Calculated properties

Calculations on a Si dangling bond (backed by three C) with As in place of the Si near the interface of nitrided SiO2 on the polar faces of 4H-SiC (0.7 Å deep on the 4H-SiC side of interface 1, nitrided SiO2/Si-face 4H-SiC(0001)) with r²SCAN (remark: one site in one model; shallow levels aren't counted) yield an energetically favored charge state across the whole 4H-SiC bandgap of 0.00 e.